Y2FeNiGe4 (space group Amm2) | MACE-MPA-0 (machine-learned potential) | GH 28.38 GPa | Hill-averaged Young's modulus 77.23 GPa | ν (Hill average) 0.361 | longitudinal sound speed in the polycrystalline material 4.432 km/s | polycrystalline shear wave velocity 2.068 km/s | Debye temperature ΘD from the average sound velocity 263.4 K
Mg2LaY2 (space group Cmcm), (0 0 1) surface plane, 5.5 Å film | r2SCAN+SOC | near-Fermi-level density of states (DOS, window half-width ≈ 0.2 eV) 1.192 states/eV per atom
ScBiSb2Te6 (space group R3m), Hf substituting for Bi, 1 in 4 | rVV10 (remark: doubtful: the moment doesn't fit the electron count, so bands are partly filled on this k-mesh) | total magnetic moment per cell 0.781 μ_B | maximum site-projected spin moment 0.214 μ_B
Ca2CoNiN2 (space group P4_2/mnm), carbon dopant on a nitrogen site (CN), 1 in 8 | DFT-r2SCAN | lattice constant a 5.010 Å | cell parameter along the c axis 7.081 Å | ⟨dNN⟩ (dopant site, 2-fold coordination) 1.756 Å | volumetric strain based on volume per atom 0.795 %
WRh2Co (space group Ama2), neutral cobalt on the tungsten site (CoW), 32-atom cell | DFT-HSE06 | near-Fermi-level density of states (DOS, window half-width ≈ 0.4 eV) 0.343 states/eV per atom | degree of spin polarisation around EF -6.60 % | maximum site-projected spin moment 2.440 μ_B
Ag2SnAsSe4 (space group P1), neutral selenium-site vacancy (VSe) (next to 3 Ag, 1 As and 2 Sn), 32-atom cell | DFT-r2SCAN | average outward displacement of the defect's nearest neighbors 0.024 Å | largest atomic shift in the host crystal 0.492 Å
tetragonal ZrO2, iridium dopant on a zirconium site (IrZr), 1 in 16 | vdW-DF-C09 | total magnetic moment per cell 1 μ_B | maximum site-projected spin moment 0.643 μ_B
Pd4Au4Bi, (100)-oriented film, about 9 Å thick (on the ordered crystal's own axes) | EV93 | near-Fermi-level density of states (DOS, window half-width ≈ 0.2 eV) 0.500 states/eV per atom
Ti13Si3 (space group Pmm2) | DFT-r2SCAN | lattice constant a 4.530 Å | lattice parameter b 5.803 Å | cell parameter along the c axis 9.681 Å
TaW3Si8 (space group C2/m), (001) surface, 11.9 Å film | PET-OMat-S (machine-learned potential) | γ_surf 2.17 J/m2
ScVF6 (space group Fm-3m), neutral scandium on the vanadium site (Sc_V), 32-atom cell | r2SCAN+rVV10 (remark: doubtful: the cells may be in different spin or electronic states, so their differences needn't come from the stated change) | near-Fermi-level density of states (DOS, window half-width ≈ 0.4 eV) 0.306 states/eV per atom
GeSiC (space group Cm), phosphorus dopant on a carbon site (PC) (site 1 of 2), 1 in 12 | DFT-r2SCAN | near-Fermi-level density of states (DOS, window half-width ≈ 0.4 eV) 0.119 states/eV per atom
SrAgBiSe3 (space group P21/m), Hf substituting for Bi, 1 in 4 | PET-OMat-S (machine-learned potential) | substitution energy -2.17 eV
Bi2Sb3GaTe9 (space group Cm), nanosheet, 1 layer | N12 | calculated Eg^dir 0.563 eV
NaO3Cl (space group P213), (110) surface, 9.3 Å film | HISS | calculated VBM–CBM gap 7.32 eV
LaIr2B2C (space group I4/mmm), (1 0 0) surface plane, 3.8 Å film | DFT-HSE06 | calculated VBM–CBM gap 0.00 eV